Simulation summary

Within r2SCAN+rVV10, La3MoAs5 (No. 14) is found to have a formation energy of -1.21 eV per atom.